Compound; Space group; Case; Theory; Calculated band gap [eV]
rhombohedral Cd5S4Se; R3m, no. 160; -; PBEsol+D3; 0.87
rhombohedral As2Bi3GaIn4; R3m, no. 160; with the lattice vectors of In4GaAs2Sb3; TPSS; 0.00
trigonal S5SeSn2Zr; P3m1, no. 156; -; HSEsol; 1.11
YAu2Al; Fm-3m; on the lattice of ZrAu2Al; PBEsol; 0.00
orthorhombic Li3Se2TaTe2; Cmm2, no. 35; +0.75% [010] uniaxial strain; HSE06; 2.80
trigonal GePb9Sn2; P3m1, no. 156; -; LDA; 0.00
rhombohedral AsCdLuS; R3m, no. 160; -; sX-LDA; 1.24
rhombohedral C2MgN4Zn; R-3m, no. 166; periodic 2/2 multilayer; TASK; 3.74
HfWZr2C4; Pmmm; on the lattice of HfWTi2C4; HSE06; 0.00
monoclinic Br2HfSe2; C2/m, no. 12; -; RS-DDH; 2.24
monoclinic Al2As2Ga2SeSn; C2, no. 5; -; evGW0@r2SCAN; 1.54
rhombohedral AgCa2FeO6; R-3, no. 148; -; PBEsol+DMFT; 0.00
half-Heusler CoNbSn; -; -; DD-RSH-CAM; 1.10
triclinic AlPSeTe3; P1, no. 1; -; HSE06; 0.99
SrIrZn2; R3m; -3% biaxial strain in the (0001) plane; SG4; 0.00
tetragonal Si2Sn; I-4m2, no. 119; biaxially strained by +2% in the (001) plane; HSE06; 0.71
Pb3SnSTe3; R3m; -; TPSSh; 0.80
K2Na2PbO4; C2/m; -; LDA; 1.06
trigonal HfNi2P2; P-3m1, no. 164; with the lattice vectors of TaNi2P2; mBEEF; 0.00
orthorhombic AgCu4Li5; Cmmm, no. 65; -1.5% [100] uniaxial strain; r2SCAN+rVV10; 0.00
MgCdHg4Te6; P3m1; +1.5% biaxial strain in the (0001) plane, other dimensions held; MN15; 1.09
antifluorite dipotassium monosulfide; -; -; GW (G0W0 from PBE); 4.25
tetragonal Au4FeSc; P4/mmm, no. 123; -; HSE06; 0.00
trigonal S2Se4Ti3; P3m1, no. 156; biaxially strained by -0.5% in the (0001) plane; optB88-vdW; 0.00